Within r2SCAN+rVV10, β-CuI in P6$_3$mc is found to have a bulk modulus K of 47 GPa. As measured, CuI (F-43m) has a bulk modulus of 35.5 GPa.
Sr$_2$NpN$_3$ in Cmc2$_1$ was studied in DFT (r2SCAN), where its maximum sphere-projected spin moment equals 1.76 μ_B and its E(best non-AM order) − E(best AM order) equals -21 meV per magnetic atom.